Formula  System  Theory  Remark  Result
gaseous W(NH2)2Br3  -  ωB97M-V//ωB97X-D3(BJ)  -  ground-state spin degeneracy 2S+1 2
gaseous Rh(C2H5)Cl3I  -  ωB97M-V//ωB97X-D3(BJ)  a species has a lower, rearranged form  ground-state spin degeneracy 2S+1 3
gaseous Mo(CH3CH(CH3)O)F4  -  ωB97M-V//ωB97X-D3(BJ)  -  ground-state spin degeneracy 2S+1 2
gaseous Pt(NH2)F5  -  ωB97M-V//ωB97X-D3(BJ)  -  ground-state spin degeneracy 2S+1 3
gaseous CoHCl2I  -  ωB97M-V//ωB97X-D3(BJ)  spin-contaminated; a species has a lower, rearranged form  ground-state spin degeneracy 2S+1 2
gaseous W(CH3C(CH2)(CH3)N)((CH3)3CN)(N(CH3)2)2  -  ωB97M-V//ωB97X-D3(BJ)  -  ground-state spin degeneracy 2S+1 2
gaseous Re(CH3)Cl4  -  ωB97M-V//ωB97X-D3(BJ)  -  ground-state spin degeneracy 2S+1 3
gaseous RuH(CH3O)Cl2(CO)2  -  ωB97M-V//ωB97X-D3(BJ)  -  ground-state spin degeneracy 2S+1 1
gaseous Ru(CH3CH2O)F4  -  ωB97M-V//ωB97X-D3(BJ)  -  ground-state spin degeneracy 2S+1 4
gaseous Co(CH3CH(CH3)O)(tmeda)Cl  tmeda: tetramethylethylenediamine  ωB97M-V//ωB97X-D3(BJ)  -  ground-state spin degeneracy 2S+1 4
gaseous Cu(MeCp)2⁺  cation of: bis(methylcyclopentadienyl)copper  ωB97M-V//ωB97X-D3(BJ)  a ground state's spin is unsure  spin degeneracy of the electronic ground state 3
gaseous Co((CH3)3CNH)(tmeda)Cl  tmeda: tetramethylethylenediamine  ωB97M-V//ωB97X-D3(BJ)  -  ground-state spin degeneracy 2S+1 4
gaseous NiH(dmap)  dmap: 1-dimethylamino-2-propoxide  ωB97M-V//ωB97X-D3(BJ)  -  ground-state spin degeneracy 2S+1 3